- PtCo3N (space group Pm-3m), under biaxial strain of -1% in the (001) plane: SevenNet-0 (machine-learned potential) strain energy per atom 2.751 meV atom⁻¹, average in-plane normal stress (+ tensile, − compressive) -4.308 GPa